First-principles data

formula; system; method; remark; log10 of the uptake rate on Ru(0001) over that on SiOCH (150 °C); log10 of the uptake rate on Ru(0001) over that on SiOCH (250 °C); log10 of the uptake rate on Ru(0001) over that on SiOCH (350 °C)
uncovered Ru(0001) compared with a SiOCH surrogate, methylated amorphous SiO2 carrying 2.8 Si-bound CH3 and 1.4 OH per nm²; "initial uptake of dicarbonyl(cyclopentadienyl)(ethyl)ruthenium after the inhibitor aniline (100 Pa; a full layer wherever it stays), precursor partial pressure 10 Pa"; transition-state theory on rev-vdW-DF2//r²SCAN+rVV10 (no better than guessing on published processes); "this method missed its lab check on sticking probabilities; first steps on ideal surfaces, not a film's selectivity; one patch of a glass that a learned potential made; the slab may have a lower form; this approach missed its lab check on selectivity; uptake on Ru(0001) may be too high; uptake on SiOCH is rough"; 14.3; 11.8; 10.4